Simulation summary

Calculations on NaPtPO4 (space group I4/mcm) with WC yield a volume of 14.3 Å³ per atom.
Calculations on GeSi5 (space group P2/m) with GGA-PBEsol (remark: without LO-TO splitting) yield a highest zone-center phonon of 503 cm⁻¹.
Calculations on Ti2Ge (space group I4/mcm) with r²SCAN yield a density of 5.772 g/cm³, a mean distance to the nearest neighbour of 2.615 Å, a lattice constant a of 6.185 Å, a lattice constant c of 5.065 Å and a shortest distance from Ti to another atom of 2.656 Å.
With PET-OMat-S (machine-learned potential), we obtain for HfTi4C4 (space group I4/m) a formation energy of -0.86 eV per atom.